First-principles data

| crystal | case | functional | nuclear quadrupole coupling constant (NQCC) of gallium-69 [MHz] | EFG asymmetry (Vxx − Vyy)/Vzz | integrated spin magnetization in the atom's Voronoi volume [electrons] | s-projected spin magnetization within the atom's PAW sphere [electrons] | PAW-sphere p spin population of the atom [electrons] | integrated d spin density inside the atomic PAW sphere [electrons] |
|---|---|---|---|---|---|---|---|---|
| GaN | Si_Ga-Mn_Ga pair, charge 0, spin 5/2, about Cs symmetry, nucleus: Ga with 4 N at 1.91 to 1.96 Å, 3.2 Å from the atom with the most spin, mean of 2 alike | HSE | -10.8 | 0.32 | 0.009 | 0.002 | 0.003 | 0.003 |